Within hybrid DFT (HSE06), Tl$_{2}$MnSnTe$_{4}$ (space group I$\bar{4}$2m) (+2% biaxial strain in the (001) plane, other dimensions held) is found to have a computed bandgap energy of 1.22 eV.
SrLaPt$_{2}$P$_{2}$ (space group P$\bar{3}$m1) (-1% biaxial strain in the (0001) plane) was studied in PET-OMat-S (machine-learned potential), where its atomic volume equals 21.6 Å³ per atom.
Mg4S2I3Br (space group Cm) was studied in PBEsol+D3, where its hole effective mass m$_{h}$* harmonically averaged over directions equals 0.520 m_e.
LuPt$_{5}$As (space group P4/mmm) was studied in DFT (r2SCAN), where its ρ equals 17.35 g/cm^3, its average nearest-neighbour interatomic distance equals 2.630 Å, its lattice parameter a equals 4.058 Å, its c lattice constant equals 7.120 Å and its average Lu-site bond length (12 nearest neighbors) equals 2.876 Å.